Relaxed structures from a DFT study of interstitial Mo at the 90° Shockley partial in Si (Fd-3m)

They can include metastable forms and reference structures, such as a clean host or a free molecule. Learned potentials proposed many of the starting structures, and made any amorphous part.

The defect in the dipole's cell (MoSi576, charge +1, net moment 1 μB), relaxed in r2SCAN:
577
Lattice="18.8433 -18.9121 -0.0004 21.0148 18.9121 -0.0003 0 0 15.3992" pbc="T T T"
Si 16.459 -12.986 0.047
Si 23.083 -12.991 0.045
Si 18.674 -12.2 0.04
Si 25.256 -12.158 0.037
Si 11.932 -9.844 0.032
Si 14.171 -9.045 0
Si 9.705 -5.786 0.047
Si 30.723 5.803 0.041
Si 32.954 6.669 0.049
Si 26.256 9.06 0
Si 28.495 9.86 0.032
Si 15.17 12.169 0.034
Si 21.753 12.213 0.039
Si 17.342 13.002 0.042
Si 23.968 13 0.048
Si 21.009 -16.151 0.102
Si 16.563 -15.345 0.09
Si 7.475 -6.653 0.052
Si 9.695 -3.37 0.068
Si 31.78 -2.89 0.12
Si 5.067 -2.748 0.11
Si 35.367 2.762 0.101
Si 8.647 2.897 0.128
Si 30.736 3.389 0.059
Si 4.342 3.568 0.102
Si 17.244 15.354 0.098
Si 23.871 15.359 0.093
Si 19.42 16.162 0.101
Si 37.951 -0.392 0.189
Si 2.482 0.404 0.193
Si 35.695 0.406 0.247
Si 4.739 -0.392 0.261
Si 31.354 -0.608 0.501
Si 9.089 0.619 0.533
Si 29.077 -0.638 1.385
Si 11.359 0.629 1.422
Si 15.739 -0.396 1.686
Si 18 0.397 1.746
Si 24.716 0.417 1.725
Si 26.419 -3.567 1.82
Si 13.146 -3.472 1.822
Si 19.902 -3.541 1.826
Si 28.64 -2.906 1.803
Si 15.446 -2.741 1.816
Si 22.141 -2.735 1.819
Si 22.441 -0.388 1.762
Si 18.28 2.746 1.809
Si 24.984 2.76 1.817
Si 11.776 2.911 1.782
Si 27.28 3.484 1.813
Si 13.991 3.596 1.8
Si 20.514 3.554 1.817
Si 14.053 5.934 1.841
Si 15.297 -9.834 1.929
Si 21.947 -9.844 1.918
Si 28.519 -9.796 1.865
Si 17.528 -9.053 1.917
Si 24.143 -9.038 1.908
Si 30.738 -6.789 1.861
Si 17.56 -6.69 1.875
Si 24.162 -6.694 1.867
Si 13.084 -5.853 1.878
Si 19.793 -5.9 1.867
Si 26.363 -5.912 1.853
Si 20.626 5.913 1.862
Si 27.346 5.865 1.875
Si 16.257 6.705 1.862
Si 22.858 6.704 1.871
Si 9.685 6.799 1.859
Si 16.28 9.049 1.904
Si 22.896 9.067 1.916
Si 11.903 9.807 1.865
Si 18.476 9.855 1.915
Si 25.127 9.851 1.926
Si 17.7 -16.141 2.023
Si 19.897 -15.348 2.019
Si 13.098 -13.009 1.979
Si 19.788 -12.992 1.971
Si 15.324 -12.204 1.967
Si 21.985 -12.198 1.963
Si 10.816 -9.022 1.958
Si 10.827 -6.618 1.96
Si 32.916 -5.981 1.964
Si 6.318 -5.885 1.982
Si 32.861 -3.648 2.034
Si 6.245 -3.513 2.022
Si 34.99 -2.759 2.032
Si 8.465 -2.648 2.03
Si 31.977 2.671 2.014
Si 5.439 2.769 2.038
Si 34.196 3.532 2.012
Si 7.567 3.661 2.041
Si 7.507 5.992 1.968
Si 29.603 6.633 1.957
Si 29.612 9.037 1.958
Si 18.441 12.209 1.961
Si 25.106 12.222 1.967
Si 20.639 13.004 1.97
Si 20.535 15.36 2.018
Si 22.732 16.153 2.026
Si 1.414 -0.399 2.111
Si 39.022 0.412 2.106
Si 34.635 -0.41 2.194
Si 5.805 0.422 2.211
Si 8.085 -0.31 2.392
Si 32.361 0.338 2.351
Si 12.373 -0.303 3.417
Si 28.162 0.299 3.407
Si 25.778 -0.4 3.645
Si 14.667 0.406 3.588
Si 29.655 -3.752 3.743
Si 16.547 -3.54 3.747
Si 23.198 -3.537 3.749
Si 18.808 -2.753 3.743
Si 12.024 -2.645 3.739
Si 19.07 -0.401 3.677
Si 21.324 0.419 3.662
Si 14.997 2.749 3.717
Si 28.473 2.693 3.705
Si 21.601 2.768 3.738
Si 17.219 3.541 3.74
Si 23.861 3.553 3.729
Si 10.773 3.759 3.733
Si 18.639 -9.842 3.847
Si 25.225 -9.825 3.837
Si 20.853 -9.05 3.838
Si 14.172 -9.044 3.849
Si 27.421 -9.048 3.792
Si 14.197 -6.665 3.807
Si 20.882 -6.692 3.797
Si 27.425 -6.727 3.775
Si 29.646 -6.057 3.777
Si 16.451 -5.902 3.794
Si 23.098 -5.892 3.789
Si 25.419 -2.735 3.759
Si 17.322 5.898 3.782
Si 23.962 5.915 3.791
Si 10.778 6.064 3.772
Si 12.998 6.739 3.77
Si 19.536 6.702 3.793
Si 26.213 6.684 3.789
Si 13.002 9.059 3.791
Si 19.57 9.06 3.835
Si 26.254 9.066 3.847
Si 15.197 9.836 3.834
Si 21.784 9.853 3.846
Si 16.564 -15.346 3.94
Si 16.46 -12.987 3.897
Si 23.083 -12.992 3.895
Si 18.674 -12.201 3.89
Si 25.256 -12.158 3.887
Si 11.933 -9.842 3.882
Si 7.475 -6.653 3.902
Si 9.705 -5.785 3.897
Si 9.695 -3.37 3.918
Si 30.78 3.398 3.922
Si 30.731 5.807 3.893
Si 32.96 6.674 3.9
Si 28.495 9.86 3.881
Si 15.169 12.17 3.883
Si 21.753 12.213 3.889
Si 17.342 13.002 3.892
Si 23.968 13 3.898
Si 17.245 15.354 3.948
Si 23.87 15.36 3.944
Si 21.009 -16.151 3.953
Si 31.776 -2.876 3.964
Si 5.067 -2.747 3.96
Si 37.953 -0.392 4.036
Si 2.481 0.403 4.045
Si 35.37 2.761 3.95
Si 8.647 2.897 3.978
Si 4.341 3.568 3.952
Si 19.421 16.162 3.951
Si 4.739 -0.392 4.112
Si 35.7 0.406 4.095
Si 31.347 -0.583 4.326
Si 9.089 0.619 4.383
Si 29.139 -0.648 5.341
Si 11.36 0.629 5.272
Si 15.742 -0.396 5.538
Mo 27.055 1.115 5.503
Si 28.651 -2.916 5.643
Si 22.33 -0.424 5.592
Si 18.005 0.397 5.599
Si 24.553 0.42 5.583
Si 11.775 2.911 5.632
Si 13.99 3.596 5.649
Si 28.519 -9.796 5.715
Si 30.739 -6.791 5.713
Si 17.552 -6.697 5.725
Si 24.163 -6.697 5.719
Si 13.084 -5.854 5.728
Si 19.783 -5.912 5.716
Si 26.371 -5.934 5.7
Si 19.877 -3.557 5.675
Si 26.44 -3.599 5.665
Si 13.147 -3.473 5.672
Si 22.113 -2.769 5.667
Si 15.448 -2.741 5.667
Si 18.286 2.746 5.661
Si 24.905 2.739 5.661
Si 20.522 3.554 5.672
Si 27.348 3.55 5.666
Si 14.052 5.934 5.69
Si 20.627 5.913 5.713
Si 27.316 5.91 5.729
Si 16.257 6.705 5.712
Si 22.86 6.704 5.724
Si 9.685 6.799 5.709
Si 11.904 9.805 5.715
Si 13.097 -13.013 5.83
Si 19.787 -12.993 5.821
Si 15.323 -12.208 5.817
Si 21.985 -12.199 5.814
Si 15.294 -9.838 5.779
Si 21.946 -9.845 5.768
Si 17.525 -9.058 5.767
Si 10.815 -9.025 5.808
Si 24.142 -9.041 5.758
Si 10.825 -6.619 5.81
Si 32.914 -5.976 5.811
Si 6.318 -5.885 5.833
Si 7.507 5.992 5.818
Si 29.602 6.628 5.807
Si 16.28 9.049 5.754
Si 29.607 9.037 5.808
Si 22.896 9.067 5.766
Si 18.476 9.855 5.765
Si 25.128 9.85 5.778
Si 18.441 12.209 5.811
Si 25.106 12.221 5.817
Si 20.638 13.004 5.82
Si 17.698 -16.142 5.874
Si 19.895 -15.349 5.87
Si 32.857 -3.642 5.878
Si 6.245 -3.512 5.872
Si 34.99 -2.758 5.881
Si 8.466 -2.648 5.88
Si 31.991 2.657 5.872
Si 5.439 2.769 5.888
Si 34.203 3.529 5.866
Si 7.568 3.66 5.891
Si 20.534 15.36 5.869
Si 22.731 16.153 5.876
Si 1.41 -0.399 5.963
Si 34.634 -0.411 6.039
Si 39.017 0.41 5.959
Si 5.806 0.422 6.061
Si 8.086 -0.31 6.242
Si 32.352 0.318 6.202
Si 12.373 -0.303 7.267
Si 28.119 0.24 7.407
Si 14.668 0.407 7.438
Si 19.074 -0.403 7.532
Si 25.7 -0.392 7.46
Si 21.33 0.416 7.546
Si 27.421 -9.053 7.644
Si 20.88 -6.693 7.647
Si 27.424 -6.734 7.63
Si 29.645 -6.066 7.63
Si 16.45 -5.903 7.645
Si 23.094 -5.892 7.637
Si 29.654 -3.764 7.591
Si 16.547 -3.541 7.599
Si 23.194 -3.536 7.596
Si 18.808 -2.753 7.599
Si 25.414 -2.738 7.559
Si 12.025 -2.645 7.59
Si 14.997 2.75 7.566
Si 28.444 2.669 7.59
Si 21.608 2.766 7.594
Si 17.219 3.541 7.589
Si 23.87 3.553 7.615
Si 10.773 3.759 7.583
Si 17.322 5.898 7.632
Si 23.964 5.917 7.646
Si 10.779 6.064 7.622
Si 12.998 6.739 7.62
Si 19.536 6.702 7.643
Si 13.002 9.058 7.642
Si 16.458 -12.988 7.748
Si 23.083 -12.993 7.745
Si 18.673 -12.202 7.741
Si 25.255 -12.16 7.737
Si 11.93 -9.846 7.732
Si 18.637 -9.843 7.698
Si 25.224 -9.827 7.688
Si 20.852 -9.051 7.688
Si 14.17 -9.047 7.699
Si 14.196 -6.666 7.658
Si 9.706 -5.785 7.747
Si 30.763 3.384 7.75
Si 30.722 5.799 7.744
Si 26.212 6.689 7.674
Si 32.954 6.668 7.749
Si 19.569 9.06 7.685
Si 26.254 9.069 7.701
Si 15.197 9.838 7.683
Si 21.784 9.853 7.696
Si 28.495 9.861 7.733
Si 15.167 12.173 7.731
Si 21.753 12.213 7.739
Si 17.341 13.002 7.742
Si 23.968 13 7.748
Si 21.008 -16.152 7.803
Si 16.563 -15.347 7.793
Si 7.475 -6.652 7.752
Si 9.695 -3.369 7.768
Si 31.774 -2.888 7.817
Si 5.067 -2.748 7.81
Si 35.368 2.759 7.807
Si 8.648 2.897 7.828
Si 4.341 3.567 7.802
Si 17.243 15.354 7.797
Si 23.87 15.359 7.794
Si 19.419 16.162 7.801
Si 37.945 -0.394 7.89
Si 2.481 0.403 7.894
Si 4.739 -0.392 7.962
Si 35.687 0.403 7.951
Si 31.332 -0.604 8.185
Si 9.091 0.619 8.233
Si 11.361 0.63 9.123
Si 29.093 -0.658 9.241
Si 15.742 -0.396 9.388
Si 24.655 0.424 9.403
Si 26.363 -5.921 9.544
Si 26.416 -3.579 9.504
Si 13.147 -3.473 9.523
Si 19.897 -3.543 9.527
Si 28.645 -2.943 9.499
Si 15.447 -2.741 9.518
Si 22.133 -2.736 9.517
Si 22.402 -0.386 9.461
Si 18.003 0.397 9.453
Si 18.283 2.745 9.511
Si 24.972 2.759 9.527
Si 11.776 2.912 9.482
Si 27.269 3.481 9.508
Si 13.991 3.596 9.5
Si 20.518 3.552 9.524
Si 14.053 5.934 9.541
Si 15.294 -9.838 9.629
Si 21.945 -9.845 9.618
Si 28.519 -9.799 9.567
Si 17.526 -9.055 9.617
Si 24.141 -9.04 9.607
Si 30.74 -6.794 9.565
Si 17.557 -6.692 9.575
Si 24.16 -6.696 9.567
Si 13.084 -5.853 9.579
Si 19.79 -5.902 9.567
Si 20.626 5.911 9.564
Si 27.34 5.863 9.577
Si 16.257 6.705 9.562
Si 22.858 6.704 9.576
Si 9.685 6.797 9.56
Si 16.28 9.049 9.603
Si 22.896 9.067 9.616
Si 11.904 9.803 9.566
Si 18.476 9.855 9.615
Si 25.127 9.853 9.631
Si 17.699 -16.142 9.725
Si 19.895 -15.349 9.72
Si 13.093 -13.015 9.68
Si 19.787 -12.994 9.672
Si 15.32 -12.208 9.667
Si 21.984 -12.199 9.663
Si 10.815 -9.024 9.658
Si 10.826 -6.619 9.66
Si 32.915 -5.98 9.663
Si 6.318 -5.885 9.683
Si 32.857 -3.647 9.733
Si 6.245 -3.512 9.722
Si 34.988 -2.76 9.732
Si 8.466 -2.648 9.729
Si 31.966 2.656 9.722
Si 5.439 2.768 9.738
Si 34.187 3.525 9.716
Si 7.567 3.66 9.74
Si 7.507 5.991 9.668
Si 29.598 6.629 9.657
Si 29.61 9.035 9.658
Si 18.44 12.209 9.661
Si 25.105 12.223 9.668
Si 20.638 13.003 9.67
Si 20.534 15.359 9.718
Si 22.731 16.152 9.726
Si 1.411 -0.4 9.812
Si 39.017 0.41 9.808
Si 34.617 -0.415 9.895
Si 5.805 0.422 9.91
Si 8.086 -0.31 10.092
Si 32.33 0.316 10.064
Si 12.376 -0.303 11.117
Si 28.019 0.325 11.164
Si 25.733 -0.394 11.301
Si 14.671 0.406 11.29
Si 16.55 -3.539 11.448
Si 23.197 -3.532 11.447
Si 18.811 -2.75 11.447
Si 25.417 -2.738 11.426
Si 12.025 -2.645 11.44
Si 19.078 -0.399 11.384
Si 21.33 0.413 11.39
Si 14.998 2.749 11.416
Si 28.401 2.664 11.43
Si 21.607 2.763 11.445
Si 17.219 3.54 11.441
Si 10.773 3.759 11.433
Si 18.638 -9.842 11.547
Si 25.224 -9.825 11.537
Si 14.17 -9.047 11.549
Si 20.852 -9.049 11.537
Si 27.419 -9.048 11.492
Si 14.197 -6.666 11.508
Si 20.882 -6.691 11.496
Si 27.42 -6.727 11.474
Si 29.643 -6.067 11.48
Si 16.451 -5.902 11.495
Si 23.095 -5.888 11.487
Si 29.654 -3.765 11.453
Si 23.867 3.556 11.453
Si 17.322 5.897 11.482
Si 23.969 5.917 11.494
Si 10.778 6.064 11.473
Si 12.997 6.739 11.471
Si 19.536 6.7 11.494
Si 26.224 6.678 11.506
Si 13.001 9.058 11.493
Si 19.57 9.059 11.535
Si 26.256 9.06 11.548
Si 15.197 9.836 11.533
Si 21.784 9.853 11.547
Si 16.559 -15.347 11.641
Si 16.457 -12.988 11.598
Si 23.083 -12.992 11.595
Si 18.673 -12.202 11.59
Si 25.255 -12.159 11.586
Si 11.93 -9.846 11.582
Si 7.475 -6.653 11.601
Si 9.706 -5.786 11.597
Si 9.695 -3.37 11.618
Si 30.733 3.383 11.608
Si 30.721 5.799 11.593
Si 32.952 6.667 11.599
Si 28.495 9.86 11.582
Si 15.168 12.17 11.582
Si 21.753 12.213 11.589
Si 17.341 13.002 11.592
Si 23.968 13 11.599
Si 17.243 15.354 11.648
Si 23.87 15.359 11.644
Si 21.01 -16.152 11.653
Si 31.776 -2.889 11.672
Si 5.067 -2.748 11.659
Si 37.945 -0.393 11.737
Si 2.482 0.403 11.743
Si 35.362 2.759 11.654
Si 8.647 2.897 11.678
Si 4.342 3.568 11.652
Si 19.419 16.162 11.651
Si 4.739 -0.392 11.811
Si 35.686 0.403 11.796
Si 31.332 -0.61 12.064
Si 9.09 0.619 12.082
Si 29.07 -0.622 12.987
Si 11.36 0.629 12.971
Si 15.747 -0.396 13.241
Si 28.645 -2.902 13.343
Si 22.41 -0.385 13.305
Si 18.01 0.396 13.306
Si 24.667 0.412 13.254
Si 11.775 2.911 13.332
Si 13.989 3.596 13.349
Si 28.517 -9.793 13.416
Si 30.738 -6.791 13.417
Si 17.558 -6.691 13.425
Si 24.162 -6.693 13.417
Si 13.085 -5.852 13.428
Si 19.791 -5.9 13.416
Si 26.366 -5.922 13.396
Si 26.429 -3.583 13.358
Si 13.149 -3.472 13.372
Si 19.898 -3.541 13.376
Si 15.45 -2.74 13.367
Si 22.133 -2.734 13.367
Si 18.286 2.745 13.362
Si 24.974 2.756 13.367
Si 27.273 3.491 13.364
Si 20.523 3.552 13.375
Si 14.052 5.934 13.39
Si 20.63 5.911 13.415
Si 27.34 5.869 13.426
Si 16.256 6.705 13.411
Si 22.862 6.703 13.425
Si 9.684 6.802 13.41
Si 11.902 9.805 13.418
Si 13.095 -13.013 13.529
Si 19.787 -12.993 13.521
Si 15.321 -12.207 13.516
Si 21.985 -12.198 13.513
Si 15.295 -9.836 13.478
Si 21.946 -9.844 13.467
Si 17.527 -9.054 13.467
Si 10.815 -9.022 13.508
Si 24.142 -9.037 13.457
Si 10.827 -6.618 13.51
Si 32.916 -5.984 13.513
Si 6.318 -5.885 13.532
Si 7.507 5.992 13.518
Si 29.598 6.633 13.506
Si 16.28 9.049 13.453
Si 29.611 9.038 13.507
Si 22.897 9.066 13.467
Si 25.129 9.848 13.478
Si 18.476 9.855 13.464
Si 18.441 12.209 13.51
Si 25.107 12.219 13.517
Si 20.638 13.004 13.52
Si 17.699 -16.141 13.573
Si 19.895 -15.348 13.569
Si 32.859 -3.653 13.582
Si 6.245 -3.513 13.571
Si 34.988 -2.759 13.583
Si 8.465 -2.648 13.579
Si 31.964 2.663 13.57
Si 5.439 2.769 13.587
Si 34.185 3.528 13.565
Si 7.568 3.661 13.59
Si 20.534 15.36 13.568
Si 22.731 16.153 13.576
Si 1.411 -0.399 13.661
Si 34.627 -0.412 13.747
Si 39.017 0.411 13.656
Si 5.806 0.422 13.76
Si 8.086 -0.31 13.941
Si 32.349 0.326 13.915
Si 12.372 -0.304 14.966
Si 28.043 0.328 14.964
Si 14.665 0.406 15.136
Si 19.091 -0.4 15.238
Si 25.755 -0.392 15.151
Si 21.352 0.409 15.243
Si 27.419 -9.043 15.345
Si 20.884 -6.69 15.346
Si 27.419 -6.72 15.329
Si 29.641 -6.052 15.328
Si 16.453 -5.901 15.344
Si 23.098 -5.886 15.337
Si 29.648 -3.746 15.295
Si 16.552 -3.538 15.298
Si 23.201 -3.529 15.295
Si 18.814 -2.75 15.297
Si 25.421 -2.733 15.276
Si 12.024 -2.645 15.288
Si 14.995 2.749 15.265
Si 28.407 2.665 15.278
Si 21.612 2.761 15.296
Si 17.216 3.541 15.287
Si 23.874 3.551 15.298
Si 10.773 3.759 15.283
Si 17.321 5.898 15.331
Si 23.972 5.914 15.345
Si 10.778 6.064 15.322
Si 12.998 6.738 15.321
Si 19.535 6.702 15.341
Si 13.002 9.058 15.342
Si 18.639 -9.84 15.397
Si 25.225 -9.824 15.387
Si 20.854 -9.048 15.387
Si 14.198 -6.665 15.357
Si 26.226 6.678 15.356
Si 19.57 9.06 15.384
Si 15.197 9.835 15.384
Si 21.784 9.853 15.395
